DFT results

* Ag(111) clean surface, reaction Ti(NMe2)4 → Ti(NMe2)3* + NMe2* (dissociative adsorption), surface supercell of 1.15 nm²: r2SCAN+rVV10 net Bader charge of the reacting Ag atom at the saddle point -0.06 e, net Bader charge of the reacting Ti atom at the saddle point 1.93 e, net Bader charge of the reacting N atom at the saddle point -1.08 e